Fe2Cu2Sr3O5S2 [No. 139] by r2SCAN -> largest spin moment within a sphere 3.58 μB
K2PaMoO6 [I4/mmm] by r2SCAN -> largest spin moment within a sphere 0.45 μB
B19 PdTi by r2SCAN -> largest spin moment within a sphere 0.70 μB
Fr2MnVS4 [C2/c] by r2SCAN+rVV10 -> largest spin moment within a sphere 3.86 μB